Calculated properties

Crystal	Space group	Functional	Shear modulus [GPa]	Young's modulus [GPa]
RbScTe2	R-3m	r2SCAN+rVV10	21	52